{"compound": "gamma-TiAl", "space_group": "P4/mmm", "method": "LDA", "remark": "doubtful: it includes the strain energy of another functional's geometry", "energy of mixing from Al and Ti in the Fm-3m structure [meV/atom]": -450.4}